According to Boltzmann equation in r²SCAN, Bi2Mg4O9 in P-3c1, #165 has a share of the lattice thermal conductivity that is tunnelling between modes at 300 K by the Boltzmann equation in r2SCAN of 4.80 %, a ratio of the best direction's lattice thermal conductivity to the worst's at 300 K by the Boltzmann equation in r2SCAN of 1.22, a lattice thermal conductivity in its worst direction at 300 K by the Boltzmann equation in r2SCAN of 7.50 W/(m K), a mean width of the phonons, as a share of their frequency, at 300 K by the Boltzmann equation in r2SCAN of 1.33 %, a mean lattice thermal conductivity at 300 K by the Boltzmann equation in r2SCAN of 8.05 W/(m K) and a mean lattice thermal conductivity in r2SCAN at 300 K in grains of 20 nm of 2.28 W/(m K).